{"formula": "amorphous multicomponent oxide with In, Ga and Zn cations in a mole ratio of 4:1:1", "case": "O atom (bonded to 4 In; 3.44 Å from the defect) at an O vacancy (charge 0; the missing O was bonded to 3 In and 2 Zn; nearest metals In at 1.5 Å, In at 2.3 Å, In at 2.4 Å, Zn at 2.4 Å and Zn at 2.5 Å)", "xc": "r2SCAN", "remark": "not checked against measurements; a learned potential made the glass; with the core hole its sign may differ", "O 1s BE shift (initial state only) vs. mean O BE of the defect-free film [eV]": -0.04, "O 1s binding energy shift in the initial-state approximation, relative to the same atom without the defect [eV]": 0.12}